Computed values

At the PET-OMat-S (machine-learned potential) level, Ba2Pd4PGe3 in No. 99 shows a Hill-averaged shear modulus G_H of 34.54 GPa, a Young's modulus (Voigt–Reuss–Hill average) of 89.08 GPa, a single-crystal elastic constant C11 of 117.2 GPa, a single-crystal elastic constant C12 of 36.59 GPa, a single-crystal elastic constant C13 of 54.41 GPa and a single-crystal elastic constant C33 of 109.6 GPa.

At the SCAN level, Ge3Si3N8 in Pm (+1.5% biaxial strain in the (001) plane) shows a m_e* of 0.34 m_e.

According to MACE-MPA-0+D3(BJ) (machine-learned potential), AuCuIn2O4 in C2/m has a Hill-averaged shear modulus G_H of 33.21 GPa, a Young's modulus (Voigt–Reuss–Hill average) of 90.41 GPa, a VRH Poisson's ratio of 0.361, an aggregate compressional wave velocity V_P of 4.402 km/s, a S-wave velocity of the polycrystalline material of 2.053 km/s and a Θ_D (elastic) of 281.6 K.

According to GGA-PBE, V2FeNi3Ga2 in Pn-3m has an atomic volume of 12.2 Å³ per atom.